Computed values

RhCl(CO)₂ + PH₃ → Rh(PH₂)(CO)₂ + HCl (gas-phase protonolysis); ωB97X-D3(BJ); length of the newly formed Rh–P bond in the first product: 2.27 Å; Mayer bond order of the new Rh-P bond in the first product: 0.99; Rh Hirshfeld charge (first product): 0.16 e; length of the newly formed H–Cl bond in the second product: 1.28 Å; Mayer bond order of the new H-Cl bond in the second product: 0.99